formula; symmetry; case; theory; DOS near E_F (about ±0.2 eV) [states/eV per atom]
InAu2Sb; #59; (100) surface plane, d_slab = 6.5 Å; LDA; 0.365
Au5Ag6Cu; #71; (001) surface plane, d_slab = 18.1 Å; vdW-DF2; 0.280